First-principles data

Y2OI3 (C2/m, #12)
functional: r2SCAN+rVV10
mean electron mass: 1.20 electron masses

Ba2CmF8 (C2/m, #12)
functional: r²SCAN
mean electron mass: 7.30 electron masses